r²SCAN run on kesterite-type copper zinc silicon selenide finished: crystallographic density D_x = 5.27 g/cm^3, energy above the lowest-energy combination of other phases = 0 meV atom⁻¹, atomization energy per atom = 3.50 eV atom⁻¹; vs experiment: Cu2ZnSiSe4 (orthorhombic wurtz-stannite, Pmn21): density = 5.25 g/cm³ (calculated from X-ray cell)
r²SCAN+rVV10 run on LiAgCdSiO4 (I-4, No. 82) finished: crystallographic density D_x = 5.46 g/cm^3, energy above the lowest-energy combination of other phases = 31 meV atom⁻¹, atomization energy per atom = 4.75 eV atom⁻¹